Simulation summary

When the (110) facet of Hf2InMn in P4/mmm, #123 (6.6 Å film) is calculated with DFT-r2SCAN, the E_surf is 1.83 J m⁻².
We ran DFT-HSE06 on a neutral vacancy on the gold sublattice (V(Au)) (site 2 of 3) in AgAu5Pd2 in Pbam, #55 (32-atom cell, from the pure elements) (remark: doubtful: it includes the strain energy of another functional's geometry) and found that its defect formation energy is 1.16 eV.
When Cs3NaTe4 in Immm, #71 is calculated with HISS+SOC, the calculated min. direct gap is 1.679 eV and the directional harmonic mean hole mass ⟨1/mh*⟩⁻¹ is 1.189 m0.
We ran r2SCAN+rVV10 on Sc5MnCu4 in P4/mmm and found that its V/N is 17.2 Å³/atom.
When the (010) surface of Cd4ZnSe2Te3 in Imm2 (6.6 Å film) is calculated with BEEF-vdW (remark: doubtful: it includes the strain energy of another functional's geometry), the E_surf is 0.30 J m⁻².
We ran DFT-PBEsol on a neutral Al-on-Zr antisite in ZrTa2Al4 in I4/mmm (28-atom cell, from the pure elements) and found that its defect formation energy is 2.87 eV.
When a neutral vacancy on the selenium sublattice (V(Se)) (site 5 of 8) in MgSe2Zn in Cm, #8 (32-atom cell, from the pure elements) is calculated with BEEF-vdW (remark: doubtful: it includes the strain energy of another functional's geometry), the defect formation energy is 3.17 eV.
When phosphorus replacing oxygen (P(O)) (6-fold site) in Ba4CeMn3O12 in R-3m, #166 (1 in 36) is calculated with DSH (remark: not the ground state), the calculated largest energy gap near the Fermi level is 2.355 eV, the calculated E_LUMO − E_HOMO is 2.355 eV, the total spin moment ms of the cell is 28 μ_B and the max. atomic spin moment ms is 3.397 μ_B.
When the (010) facet of Cd3S2Te in Fdd2, #43 (6.4 Å film) is calculated with PET-MAD-S 1.6 (machine-learned potential), the E_surf is 0.36 J m⁻².
When aluminum replacing magnesium (Al(Mg)) (site 2 of 3) in Ba2Mg3Si4 in C2/m, #12 (16.7% Al) is calculated with DFT-HSE06, the average DOS within approximately ±0.4 eV of the Fermi level is 0.258 states/eV per atom.
We ran DFT-PBEsol on the (110) surface of ScNbCo2 in P4/mmm (8.6 Å film) and found that its magnetization M is 0.03 Bohr magnetons per atom.
When the (100) surface of La4Sn2O in I4/mmm (7.2 Å film) is calculated with DFT-r2SCAN, the average DOS within approximately ±0.2 eV of the Fermi level is 1.168 states/eV per atom.